We ran r²SCAN ΔSCF on an In atom (neighbours O at 2.06, 2.11, 2.12, 2.16 and 2.28 Å; nearest metal In at 3.09 Å) in amorphous oxide with a metal composition of In:Ga:Zn = 10:1:1 (defect-free, quenched sample 1) (remark: not checked against measurements; a learned potential made the glass) and found that its core-level In 3d binding-energy shift (relative to its element's mean in the defect-free film) is 0.07 eV.
When an In atom (neighbours O at 2.03, 2.05, 2.21, 2.25 and 2.31 Å; nearest metal Ga at 2.88 Å; 2.4 Å from the defect) at an O vacancy (charge +2; the missing O was bonded to 2 In and 2 Zn; nearest metals In at 2.2 Å, In at 2.4 Å, Zn at 2.7 Å, Zn at 2.9 Å and Zn at 3.1 Å) in amorphous InGaZnO4 (cooled at 270 K/ps) is calculated with LAK ΔSCF on r²SCAN geometries (remark: not checked against measurements; a learned potential made the glass; without the cell's charged background, about 0.2 eV higher per unit of positive charge), the core-level In 3d binding-energy shift (relative to its element's mean in the defect-free film) is 0.61 eV.
When an In atom (neighbours O at 2.08, 2.13, 2.13, 2.14 and 2.16 Å; nearest metal Ga at 2.97 Å) in amorphous oxide with a metal composition of In:Ga:Zn = 1:3:2 (defect-free, quenched sample 7) is calculated with HSE06 ΔSCF on r²SCAN geometries (remark: not checked against measurements; a learned potential made the glass), the core-level In 3d binding-energy shift (relative to its element's mean in the defect-free film) is 0.17 eV.
We ran HSE06 ΔSCF on r²SCAN geometries on an In atom (neighbours O at 2.06, 2.07, 2.13, 2.28 and 2.62 Å; nearest metal Zn at 3.10 Å; 2.89 Å from the defect) at interstitial H (charge +1; as a hydroxyl; nearest metals Zn at 2.4 Å, Zn at 2.5 Å, Zn at 2.7 Å, Ga at 2.9 Å and In at 2.9 Å) in amorphous oxide with a metal composition of In:Ga:Zn = 1:3:6 (remark: not checked against measurements; a learned potential made the glass; without the cell's charged background, about 0.2 eV higher per unit of positive charge) and found that its core-level In 3d binding-energy shift (relative to its element's mean in the defect-free film) is 0.75 eV.